r²SCAN predicts that CdCu<sub>2</sub>SiSe<sub>2</sub>Te<sub>2</sub> [Fmm2, orthorhombic] (-0.75% biaxial strain in the (100) plane) has a theoretical lowest direct band-gap energy E<sub>dir</sub> of 0.575 eV.